Simulation summary

- SiFCH3(ads) → SiCH3(ads) + F(ads) on the Ru(0001) surface: rev-vdW-DF2 silicon-fluorine distance in the activated complex (bond being broken) 2.52 Å, ν$_{imag}$ of the transition state (magnitude, slab frozen) 136 cm⁻¹, Q$_{ads}$^TS (Bader, net) 0.03 e, ZPE correction to E$_{a}$,fwd -0.02 eV